Crystal & Space group & Case & Method & Remark & Result & observed \\
\hline
ordered InAs$_{0.625}$Sb$_{0.375}$ & Cm & - & PET-OMat-S (machine-learned potential) & - & formation energy -0.17 eV atom⁻¹ & - \\
Ta & Im-3m & +2.4% uniaxial strain along [110], other dimensions held & BLYP & - & average DOS within approximately ±0.2 eV of the Fermi level 1.484 states/eV per atom; average band velocity magnitude at E$_{F}$ 5.504 10⁵ m/s; strain energy E$_{s}$ 8.578 meV/atom; uniaxial stress (+ tensile, − compressive) 5.583 GPa & - \\
ordered Hf$_{0.5}$Zr$_{0.5}$Se$_{2}$ & - & 2D slab & PET-MAD-S 1.6 (machine-learned potential) & - & lowest zone-center optical phonon frequency (negative if imaginary) 55.96 cm⁻¹ & - \\
ordered Ta$_{0.5}$Nb$_{0.5}$ & P4/nmm & under biaxial strain of -3% in the (001) plane, other dimensions fixed & PET-OMAD-S (machine-learned potential) & - & strain energy E$_{s}$ 35.69 meV/atom; mean in-plane stress (negative in compression) -11.62 GPa & - \\
NbC & P63/mmc & - & MS2 & doubtful & average band velocity magnitude at E$_{F}$ 4.286 10⁵ m/s & - \\
BiCu$_{3}$S$_{3}$ & R$\bar{3}$ & under biaxial strain of -1.6% in the (0001) plane & WC & - & computed energy band gap 0.74 eV & unstrained BiCu3S3 (P212121): optical gap = 1.4 eV (direct forbidden Tauc fit, optical absorption) \\
GeO$_{6}$Ti$_{2}$Zn & R3 & under biaxial strain of -3% in the (0001) plane, other dimensions fixed & HSE03 & - & computed min. direct gap 2.172 eV & - \\
S$_{4}$TaW & P$\bar{3}$m1 & under biaxial strain of -2.4% in the (0001) plane & GGA-PBE & - & average DOS within approximately ±0.4 eV of the Fermi level 0.321 states/eV per atom & - \\